First-principles data

When K2NaIrBr6 (R-3) is calculated with r2SCAN+rVV10 shifted to the HSE06 gap, the index of refraction at 589 nm for light polarized perpendicular to the c-axis is 1.99 and the index of refraction along c at a wavelength of 589 nm is 2.00.

We ran r2SCAN shifted to the HSE06 gap on Na2UN3 (#12) and found that its refractive index along the b axis at 589 nm is 0.94, its index of refraction at 589 nm for light polarized 45° from the c-axis is 2.22 and its principal refractive index at 589 nm (29° from a) is 3.36.

When RbCaBiI6 (#149) is calculated with r2SCAN+rVV10 shifted to the HSE06 gap, the index of refraction at 589 nm for light polarized perpendicular to the c-axis is 2.24 and the index of refraction along c at a wavelength of 589 nm is 2.21.

We ran r2SCAN+rVV10 shifted to the HSE06 gap on C22H34N2Ni2O20 (#2) and found that its principal refractive index at 589 nm (27° from a) is 1.50, its n (λ = 589 nm, E at 25° to b) is 1.77 and its index of refraction at 589 nm for light polarized 25° from the c-axis is 1.78.

When BiRuO5 (#1) is calculated with r2SCAN+rVV10 shifted to the HSE06 gap, the principal refractive index at 589 nm (26° from a) is 2.79, the index of refraction at 589 nm for light polarized 31° from the c-axis is 2.58 and the n (λ = 589 nm, E at 10° to b) is 3.54.

We ran r2SCAN+rVV10 shifted to the HSE06 gap on NpSeI (#59) and found that its n_a(589 nm) is 2.95, its refractive index along the b axis at 589 nm is 2.67 and its index of refraction along c at a wavelength of 589 nm is 2.35.

When Li2PbRuF8 (C2/m) is calculated with r2SCAN shifted to the HSE06 gap, the refractive index along the b axis at 589 nm is 1.62, the index of refraction along c at a wavelength of 589 nm is 1.65 and the refractive index at 589 nm normal to the bc plane is 1.72.

When C19H16BrNO (P21) is calculated with r2SCAN+rVV10 shifted to the HSE06 gap, the refractive index along the b axis at 589 nm is 1.82, the principal refractive index at 589 nm (43° from a) is 1.82 and the index of refraction at 589 nm for light polarized 32° from the c-axis is 1.95.

We ran r2SCAN+U shifted to the HSE06 gap on Cs3Rb2VF9 (#2) and found that its n (λ = 589 nm, E at 37° to b) is 1.49, its principal refractive index at 589 nm (7° from a) is 1.50 and its index of refraction at 589 nm for light polarized 23° from the c-axis is 1.51.

When P2Se2O9 (Cc) is calculated with r2SCAN shifted to the HSE06 gap, the refractive index at 589 nm nearly normal to the ab plane is 1.96, the refractive index along the b axis at 589 nm is 2.01 and the principal refractive index at 589 nm (6° from a) is 2.10.

We ran r2SCAN+rVV10 shifted to the HSE06 gap on Cs2KInI4 (#10) and found that its refractive index at 589 nm nearly normal to the ab plane is 1.95, its refractive index along the b axis at 589 nm is 1.97 and its principal refractive index at 589 nm (3° from a) is 1.97.

We ran r2SCAN+rVV10 shifted to the HSE06 gap on C4H5GdN2O7S (P21/c) and found that its refractive index along the b axis at 589 nm is 1.62, its index of refraction at 589 nm for light polarized 31° from the c-axis is 1.78 and its principal refractive index at 589 nm (49° from a) is 1.82.

When FeScTeO6 (#102) is calculated with r2SCAN+U shifted to the HSE06 gap, the index of refraction at 589 nm for light polarized perpendicular to the c-axis is 2.08 and the index of refraction along c at a wavelength of 589 nm is 2.19.

When Rb3Tm3ThTe8 (#166) is calculated with r2SCAN+rVV10 shifted to the HSE06 gap, the index of refraction at 589 nm for light polarized perpendicular to the c-axis is 2.96 and the index of refraction along c at a wavelength of 589 nm is 2.56.

We ran r2SCAN shifted to the HSE06 gap on Rb3Ag2F9 (#164) and found that its index of refraction at 589 nm for light polarized perpendicular to the c-axis is 2.28 and its index of refraction along c at a wavelength of 589 nm is 2.21.

When AgPd(IO3)3 (P-1) is calculated with r2SCAN shifted to the HSE06 gap, the n (λ = 589 nm, E at 26° to b) is 2.08, the principal refractive index at 589 nm (28° from a) is 2.15 and the index of refraction at 589 nm for light polarized 44° from the c-axis is 2.23.

We ran r2SCAN shifted to the HSE06 gap on K2Ag2PuS4 (#12) and found that its principal refractive index at 589 nm (9° from a) is 1.95, its refractive index along the b axis at 589 nm is 2.12 and its refractive index at 589 nm nearly normal to the ab plane is 2.43.

We ran r2SCAN shifted to the HSE06 gap on CdGeTeO6 (P-31c) and found that its index of refraction at 589 nm for light polarized perpendicular to the c-axis is 1.95 and its index of refraction along c at a wavelength of 589 nm is 1.89.

We ran r2SCAN shifted to the HSE06 gap on ordered LiCdSb0.5P0.5 (#160) and found that its index of refraction at 589 nm for light polarized perpendicular to the c-axis is 3.85 and its index of refraction along c at a wavelength of 589 nm is 3.65.

We ran r2SCAN+U+rVV10 shifted to the HSE06 gap on CsKCoCl4 (#11) and found that its principal refractive index at 589 nm (37° from a) is 1.67, its refractive index along the b axis at 589 nm is 1.67 and its index of refraction at 589 nm for light polarized 14° from the c-axis is 1.68.

When Na2SmAcTe4 (P2/m) is calculated with r2SCAN+rVV10 shifted to the HSE06 gap, the refractive index at 589 nm normal to the bc plane is 2.73, the index of refraction along c at a wavelength of 589 nm is 2.95 and the refractive index along the b axis at 589 nm is 2.95.

When AuPuI6 (#2) is calculated with r2SCAN+rVV10 shifted to the HSE06 gap, the principal refractive index at 589 nm (42° from a) is 2.28, the refractive index at 589 nm nearly normal to the ab plane is 3.11 and the n (λ = 589 nm, E at 28° to b) is 4.01.

When CaAg2V4O12 (P4/nbm) is calculated with r2SCAN shifted to the HSE06 gap, the index of refraction at 589 nm for light polarized perpendicular to the c-axis is 2.27 and the index of refraction along c at a wavelength of 589 nm is 2.41.

We ran r2SCAN+rVV10 shifted to the HSE06 gap on BaCaAsCl (R3m) and found that its index of refraction at 589 nm for light polarized perpendicular to the c-axis is 2.96 and its index of refraction along c at a wavelength of 589 nm is 2.66.